Simulation summary

Crystal  System  Functional  Remark  Bader charge of the Ga atom [e]  Total Bader charge of the ligands [e]  Outward displacement of the Ga atom [Å]  Length of the Ga atom's shortest bond to the surface [Å]  Number of the Ga atom's remaining bonds to the surface
GaF3 (01-12) facet at its site of sixfold coordination  top Ga atom (originally bonded to 6 F) carrying 3 OCH3 (the surface has 3 F fewer), 2.01 nm² cell  r2SCAN+rVV10  a state may be metastable  2.12  -1.80  -0.06  1.91  3
bare β-Ga2O3(010)  top Ga atom (originally bonded to 3 O) carrying 3 Cl and 1 CH3CN (the surface has 3 H on its O atoms), 1.37 nm² cell  r2SCAN+rVV10  a state may be metastable; the surface is metastable, as it has a lower form  1.83  -1.71  2.19  1.82  1